Simulation summary

- ordered TiTa0.5Nb0.5Ge (P-4m2): r²SCAN density of states within about 0.2 eV of the Fermi level 0.543 states/eV per atom, Drude plasma energy (mean over directions) 3.926 eV, Drude plasma energy (in the basal plane) 4.358 eV, Drude plasma energy (along c) 2.874 eV, resistivity times mean free path, ρλ (mean over directions) 15.52 10⁻¹⁶ Ω m², resistivity times mean free path, ρλ (in the basal plane) 13.76 10⁻¹⁶ Ω m²
- fluorite-type FeSi2, (111) plane strained biaxially by -1%: GW (G₀W₀@PBE) density of states within about 0.2 eV of the Fermi level 0.898 states/eV per atom, mean Fermi velocity 3.989 10⁵ m/s
- RhPd5 (P4/mmm): r2SCAN+D3(BJ)-ATM density of states within about 0.2 eV of the Fermi level 1.918 states/eV per atom
- AgTeF6 (Fm-3m): WC density of states within about 0.2 eV of the Fermi level 0.170 states/eV per atom
- LaPtGe2Si (I4mm): HSE06 density of states within about 0.2 eV of the Fermi level 0.218 states/eV per atom
- MoIr2Cu (I4/mmm): optB86b-vdW density of states within about 0.2 eV of the Fermi level 0.554 states/eV per atom, mean Fermi velocity 5.057 10⁵ m/s
- La2RhAu (R3m): WC density of states within about 0.2 eV of the Fermi level 0.563 states/eV per atom, mean Fermi velocity 3.303 10⁵ m/s
- MnFeZn4 (P4/mmm), uniaxial ε_[100] = +1.6%, ε_⊥ = 0: PBEsol density of states within about 0.2 eV of the Fermi level 0.497 states/eV per atom, spin polarisation near the Fermi level -21.13 %, largest spin moment on one atom 2.703 μB, energy relative to the unstrained cell 2.258 meV/atom, uniaxial stress, positive in tension 3.241 GPa
- Ni6AlSi (P4/mmm): HSE06 density of states within about 0.2 eV of the Fermi level 0.157 states/eV per atom, spin polarisation near the Fermi level 81.57 %, largest spin moment on one atom 0.645 μB
- SrNi2Si2 (I4/mmm), -3.6% biaxial strain in (001), no Poisson relaxation: MS0 density of states within about 0.2 eV of the Fermi level 0.576 states/eV per atom, energy relative to the unstrained cell 34.56 meV/atom, mean in-plane stress, positive in tension -9.648 GPa
- La4Mg3Ga (R-3m), at 2 GPa: vdW-DF2 density of states within about 0.2 eV of the Fermi level 1.040 states/eV per atom
- L12 Pt3In (Pm-3m), +3.6% uniaxial strain parallel to [001]: PBEsol density of states within about 0.2 eV of the Fermi level 0.768 states/eV per atom, mean Fermi velocity 3.803 10⁵ m/s, uniaxial stress, positive in tension 5.909 GPa
- BaMg2Cu2 (I4/mmm), +0.75% uniaxial strain parallel to [001]: PBEsol density of states within about 0.2 eV of the Fermi level 0.572 states/eV per atom, energy relative to the unstrained cell 0.090 meV/atom, uniaxial stress, positive in tension 0.273 GPa
- Sn6SiC (P3m1), +1.5% biaxial strain in the (0001) plane, other dimensions held: PBEsol density of states within about 0.2 eV of the Fermi level 0.309 states/eV per atom, energy relative to the unstrained cell 4.268 meV/atom, mean in-plane stress, positive in tension 1.594 GPa
- TaW3Mo4 (Pmm2): HSE06 density of states within about 0.2 eV of the Fermi level 0.386 states/eV per atom
- ScZrRuRh (F-43m): PBEsol density of states within about 0.2 eV of the Fermi level 0.359 states/eV per atom, shear modulus (Hill average) 70.31 GPa, Young's modulus (Hill average) 186.1 GPa, elastic constant C11 281.6 GPa, elastic constant C12 122.5 GPa, elastic constant C44 64.72 GPa
- PdInNiSn2 (P3m1): optB86b-vdW density of states within about 0.2 eV of the Fermi level 0.525 states/eV per atom
- BaCu3 (R-3m), on the lattice of BaPt3: r2SCAN+SOC density of states within about 0.2 eV of the Fermi level 0.447 states/eV per atom
- MgTaN2 (P4/mmm): PBEsol density of states within about 0.2 eV of the Fermi level 0.178 states/eV per atom, mean Fermi velocity 9.511 10⁵ m/s, Drude plasma energy (mean over directions) 6.823 eV, Drude plasma energy (in the basal plane) 6.956 eV, Drude plasma energy (along c) 6.549 eV, resistivity times mean free path, ρλ (mean over directions) 10.78 10⁻¹⁶ Ω m²
- TaW5 (Cmmm), -3.6% uniaxial strain parallel to [001]: r²SCAN density of states within about 0.2 eV of the Fermi level 0.326 states/eV per atom, energy relative to the unstrained cell 24.14 meV/atom, uniaxial stress, positive in tension -13.43 GPa
- AlTiPt6 (P4/mmm): r2SCAN+SOC density of states within about 0.2 eV of the Fermi level 0.472 states/eV per atom
- Nb2N (P63/mmc): r²SCAN density of states within about 0.2 eV of the Fermi level 0.520 states/eV per atom, Drude plasma energy (mean over directions) 4.450 eV, Drude plasma energy (in the basal plane) 5.036 eV, Drude plasma energy (along c) 2.945 eV, resistivity times mean free path, ρλ (mean over directions) 11.31 10⁻¹⁶ Ω m², resistivity times mean free path, ρλ (in the basal plane) 8.863 10⁻¹⁶ Ω m²
- NbRu3B (Pm-3m): rev-vdW-DF2 density of states within about 0.2 eV of the Fermi level 0.316 states/eV per atom
- Cu2Ag (Fd-3m), using the Cu2In cell parameters: LDA density of states within about 0.2 eV of the Fermi level 0.321 states/eV per atom